Calculated properties

We ran DFT (PBEsol) on monoclinic Rb2SnSeTe (P2_1/m, No. 11) and found that its reciprocal of the direction-averaged inverse hole effective mass is 0.399 m_e and its median energy of optical excitations is 3.244 eV.
We ran DFT (PBEsol) on tetragonal Ca2OPo (P4/nmm, No. 129) and found that its heat of formation is -2.21 eV atom⁻¹.